B2 CuTi in Pm-3m, cubic by r2SCAN (remark: without LO-TO splitting) => highest phonon wavenumber at q = 0 (without LO–TO splitting) 209 cm⁻¹
NaH3NBr in P21 by MACE-MPA-0+D3(BJ) (machine-learned potential) (remark: without LO-TO splitting) => highest phonon wavenumber at q = 0 (without LO–TO splitting) 3452 cm⁻¹
FeIn5 in I4/mcm by PET-OMat-S (machine-learned potential) (remark: without LO-TO splitting) => highest phonon wavenumber at q = 0 (without LO–TO splitting) 215 cm⁻¹
PdGaBr6 in P-1 by PET-MAD-S 1.6 (machine-learned potential) (remark: doubtful; without LO-TO splitting) => highest phonon wavenumber at q = 0 (without LO–TO splitting) 202 cm⁻¹
TiCoCuZn in F-43m, cubic by GAM (remark: doubtful; without LO-TO splitting) => highest phonon wavenumber at q = 0 (without LO–TO splitting) 273 cm⁻¹
Hf6PbAs2 in P3, trigonal by MACE-MPA-0 (machine-learned potential) (remark: without LO-TO splitting) => highest phonon wavenumber at q = 0 (without LO–TO splitting) 249 cm⁻¹
Ag6BiSbTe4Se4 in P1, triclinic by PET-MAD-S 1.6 (machine-learned potential) (remark: without LO-TO splitting) => highest phonon wavenumber at q = 0 (without LO–TO splitting) 212 cm⁻¹
Ag7Mg in Fmmm, orthorhombic by PBEsol (remark: without LO-TO splitting) => highest phonon wavenumber at q = 0 (without LO–TO splitting) 231 cm⁻¹